Calculated properties

crystal	system	functional	remark	result
(101) α-cristobalite SiO$_{2}$ bearing 4.9 NH$_{2}$ groups per nm²	etch step (*O)3Si(OH) + H2O(g) → (*O)2Si(OH)2 + *OH (H2O breaking the Si-O back bond, with a neighbouring group of the surface as the proton's relay), 1.63 nm² surface cell	r2SCAN+rVV10	the surface is metastable, as it has a lower form	highest occupied level of the slab relative to the vacuum level before reaction -6.13 eV; LUMO level of the slab before the etch step (E$_{vac}$ = 0) -0.62 eV; Δμ$_{⊥}$ per cell (initial surface → adsorbed products, outward positive) -0.01 e Å
chd* → cyclo[CH$_{2}$CHCHCHCHCH]* + H* over ruthenium (0001) precovered with 2.9 CH$_{2}$CHCH$_{2}$ adsorbates per nm²	1.02 nm² cell, chd: 1,3-cyclohexadiene	harmonic transition-state theory on optB88-vdW//rev-vdW-DF2	the same calculation in rev-vdW-DF2 missed its lab check on clean surfaces' barriers; may be too fast, as any rise to the separated fragments isn't counted	base-10 logarithm of the forward reaction rate constant in s⁻¹ at 200 °C 10.9; base-10 logarithm of the forward reaction rate constant in s⁻¹ at 300 °C 11.3; base-10 logarithm of the forward reaction rate constant in s⁻¹ at 400 °C 11.6